DFT results

Si vacancy with added 2 H near the interface of SiO2 on Si(001) (model 3), 3.4 Å on the silicon side of interface no. 1 by r²SCAN (remark: one site in one model; one charge is only metastable; the same calculation in HSE06 missed its lab check) -> energy of the -1/-2 charge transition level above the valence-band maximum of silicon 1.03 eV